Computed values

crystal, symmetry, method, shear modulus [GPa], Young's modulus [GPa]
Cd2Ti4N3, R-3m, r²SCAN, 101, 252